Computed values

* one Cl<sub>2</sub> molecule on a free-standing h-BN monolayer with a pore of four hexagons fused like pyrene (16 atoms removed), each of the 10 pore-edge atoms saturated by one H, the relaxed defect's two sides differ, and one is called the upper, in its physisorption well on the way in from above: r2SCAN+rVV10 (remark: the molecule can also react with the sheet) height of its centre of mass above the sheet's mid-plane 0.00 Å, centre-of-mass distance from the centre of the defect measured parallel to the sheet 0.77 Å, acute angle of the molecular axis to the layer normal 2 deg, Bader charge of the molecule 0.00 e, shortest Cl(molecule)–H(sheet) distance 2.99 Å, r_ClCl of the molecule 1.982 Å